Calculated properties

compound, space group, case, functional, remark, result
TaC, Fm-3m, "Zn migration by the vacancy mechanism, on C's site, paired with a vacancy of C, rich limits set by the pure elements or spontaneous vacancies, ignoring other compounds", r2SCAN, this method missed its lab check; diffusion in real samples may be far faster, Ta-rich activation energy for diffusion via equilibrium vacancies 2.96 eV; C-rich activation energy for diffusion via equilibrium vacancies 3.59 eV
gas-phase reaction SiHMe(OEt)2 + H2O → SiHMe(OH)(OEt) + EtOH, -, -, PBE0-D3(BJ), not checked against measurements, "heat of reaction at 298 K (ΔH, negative if exothermic) 4.5 kJ/mol; ΔrS(298 K, 1 bar) 24 J/(mol K)"